First-principles data

an isolated pair of neutral Ni and Bi atoms, lowest electronic state found, relative to the separate atoms; scalar-relativistic LDA (remark: not checked against measurements); pair potential V(r) at r = 0.35 Å: 8165.5 eV; pair potential V(r) at r = 0.4 Å: 5602.1 eV; pair potential V(r) at r = 0.45 Å: 3967.7 eV; pair potential V(r) at r = 0.5 Å: 2854.9 eV; pair potential V(r) at r = 0.6 Å: 1509.2 eV; pair potential V(r) at r = 0.7 Å: 842.8 eV